First-principles data

formula, space group, system, functional, remark, result
Ni2Al3, P-3m1, "In migration by the vacancy mechanism, on Al's site, paired with a vacancy of Al, rich limits set by the pure elements or spontaneous vacancies, ignoring other compounds", r2SCAN, this method missed its lab check; an upper bound; diffusion in real samples may be far faster, diffusion activation energy at the equilibrium vacancy concentration under Ni-rich conditions 2.87 eV; diffusion activation energy at the equilibrium vacancy concentration under Al-rich conditions 3.93 eV
"hydroxylated anatase TiO2(001), with 4.7 terminal OH per nm²", -, "surface Ti atom (bonded to 6 O; 1.4 Å below the adsorbate-free surface's top heavy atom) beside intact adsorbed Si(nPr)(OMe)3, coverage 0.78 per nm²", r2SCAN ΔSCF on r2SCAN+rVV10 geometries, "its lab check passed, but had no case like this; the real surface's full reconstruction is left out; less sure for a transition metal in a compound", EB(Ti 2p3/2) − EB(substrate Ti 2p3/2) -0.18 eV; initial-state contribution to the Ti 2p3/2 core-level shift relative to the substrate peak -0.46 eV; final-state contribution to the Ti 2p3/2 core-level shift relative to the substrate peak 0.28 eV
amorphous In-Ga-Zn-O (In:Ga:Zn = 3:1:1), -, "O atom (neighbours Ga at 1.89 Å (which has 5 O), Zn at 2.00 Å (4 O), In at 2.09 Å (6 O)), sample 6, generated by quenching, no defect introduced, smeared by 1 eV, energy axis anchored to the peak position measured for ZnO", LAK with a full core hole on r2SCAN geometries, not checked against measurements; a learned potential made the glass, X-ray absorption cross-section σ at O K-edge peak 1 of 3 0.89 Mb; σ_abs at O K-edge peak 2 of 3 0.81 Mb; oxygen K-edge X-ray absorption cross section at peak 3 of 3 0.39 Mb
interstitial H near the interface of amorphous SiO2 on monolayer MoS2, -, "7.7 Å into the amorphous SiO2 from interface 2, bonded to 1 O at charge +1, bonded to 1 Si at charge -1", HSE06+D3(BJ), one site in one model; this method missed its lab check, effective correlation energy U_eff at charge state 0 -1.32 eV
"Si3H8 on the Si-terminated CoSi2(111) surface bearing 0.7 1,4-diisopropyl-1,4-diazabutadiene ligands per nm²", -, "1.49 nm² cell, iPr-dad: 1,4-diisopropyl-1,4-diazabutadiene", RPBE//rev-vdW-DF2, the same calculation in rev-vdW-DF2 missed its lab check on clean surfaces; the clean surface's cell may differ in width, change in adsorption energy relative to the clean surface (positive = weaker binding) 0.02 eV
splitting of surface-bound SiI2OH into surface-bound SiIOH and one iodine adatom on the molybdenum/silicon-terminated (110) face of tetragonal MoSi2, -, -, harmonic transition-state theory on r2SCAN+rVV10//rev-vdW-DF2, the same calculation in rev-vdW-DF2 missed its lab check on barriers, "log10(kf/s⁻¹) at 200 °C 11.5; log10(kf/s⁻¹) at 300 °C 11.7; log10(kf/s⁻¹) at 400 °C 11.8; log10(k_rev/s⁻¹) at 300 °C, per site at unit coverages 12.1"
aluminum nitride, -, "magnesium at the aluminum position complexed with yttrium at the aluminum position, charge +1, spin 1, about C1 symmetry, nucleus: Y with 5 N at 2.14 to 2.83 Å, part of the defect, 2.19 Å from the atom with the most spin", PBEsol on HSE06 geometries, -, local spin population from Voronoi analysis 0.048 electrons
wet-chemical scission of the organosilicate low-k model compound Si(OSiH3)2(OH)–CH3 at its Si–C bond by F⁻ plus NH4⁺ in aqueous medium, -, "3 additional explicit water molecules, 1 M preassociated etchant, direct pathway without adduct formation", B3LYP-D4/C-PCM, this method missed its lab check, Gibbs free energy increase at 25 °C between the two points that define the ωB97M-V barrier 204.3 kJ mol⁻¹